The (100) surface plane of LaRhSiN [P4/nmm, No. 129] (4.0 Å thin film) was studied in r2SCAN+SOC, where its work function equals 3.08 eV. Within HSE, the (11-20) surface plane of CoPdCuSn [P3m1, No. 156] (3.9 Å thin film) is found to have a calculated electronic band gap of 0.00 eV. Cd incorporated on the Nb sublattice (Cd(Nb)) in Ba2LaNbO6 [C2/m, No. 12] (1/4 substitution) was studied in SevenNet-l3i5+D3(BJ) (machine-learned potential), where its substitution energy equals 10.37 eV. Within r²SCAN, O incorporated on the N sublattice (O(N)) (next to 5 Ti and 1 Zr) in HfZr3Ti4N4 [Pm, No. 6] (1/8 substitution) is found to have a density of states N(E) averaged over approximately E_F ± 0.4 eV of 0.475 states/eV per atom.